{"formula": "Ti3NbC4", "sg": "Cmmm", "case": "(010) surface", "xc": "r2SCAN meta-GGA", "surface energy σ [J/m²]": 1.68}
{"formula": "Fe3GaGe2", "sg": "P6/mmm", "xc": "r2SCAN meta-GGA", "highest magnetic moment on any atom [μB]": 2.24, "volume magnetization μ0M [T]": 0.00, "magnitude of the spin polarisation P at the Fermi energy [%]": 0.00, "energetic preference for ferromagnetism over the lowest-lying alternative ordering [meV per magnetic atom]": -39}